Calculated properties

wurtzite AlN with 12.5% Be on the cation sublattice compensated by V_N on 4.17% of N sites, stress-free, Al<sub>42</sub>Be<sub>6</sub>N<sub>46</sub> SQS supercell, one configuration, monodomain
functional: r2SCAN+rVV10
remark: this method missed its lab check
piezoelectric constant d33: 5.5 pm/V
piezoelectric constant d31: -2.3 pm/V
piezoelectric constant d15: -2.5 pm/V
piezoelectric constant d33,f of a clamped film (along c): 4.17 pm/V